DFT results

formula, space group, system, method, remark, highest Γ-point phonon frequency [cm⁻¹]
Ca2 F1 Sb1, Pmmn, -, PET-MAD-S 1.6 (machine-learned potential), without LO-TO splitting, 297
Ag1 Al1 Ni1 Ti1, F-43m, -, MACE-MPA-0 (machine-learned potential), without LO-TO splitting, 257
ordered In0.5Ga0.5Sb, C222, -, PBEsol, without LO-TO splitting, 158
KSrI3, Cmcm, at 8 GPa, PBEsol, without LO-TO splitting, 194
Cl3 I1, P-1, P = 2 GPa, PBEsol+D3, without LO-TO splitting, 339
Au1 Ni2 W1, I-4m2, -, PBEsol, without LO-TO splitting, 250
ordered GeS0.4Se0.6, R-3m, -, PBEsol, without LO-TO splitting, 244
Mn2Co3Al, Cmmm, "+2.25% biaxial strain in the (100) plane, other dimensions held", MACE-MPA-0 (machine-learned potential), without LO-TO splitting, 340
Al3 Pt2, I4/mmm, at the lattice parameters of Ru2Al3, HSE06, without LO-TO splitting, 397
CuAg2C3N3S3, Cm, -, r²SCAN, without LO-TO splitting, 2203
ordered Mg0.2Cd0.8O, I4/m, "+2% equibiaxial strain in (100), other strain components zero", PBEsol, without LO-TO splitting, 405
K2 Pt1 S2, Cmc21, -, PBEsol, without LO-TO splitting, 352
CsRbH4N2, Pm, -, r²SCAN, without LO-TO splitting, 3442
Fe1 Na1 S3, R-3, "+2% equibiaxial strain in (0001), other strain components zero", r²SCAN, without LO-TO splitting, 399
ordered K0.5Na0.5MgAs, P4mm, -, r²SCAN, without LO-TO splitting, 306
Mg1 Pt5, Cmmm, under uniaxial strain of +1.5% in the [100] direction, EAM (force field), without LO-TO splitting, 371